Simulation summary

Pd₃Mn₂ (No. 139), Pt_Pd defect (next to 5 Mn and 9 Pd), 16.7% Pt substitution by OFR2 (remark: not the ground state) -> net spin moment of the cell 18.25 μB, largest spin moment on one atom 4.017 μB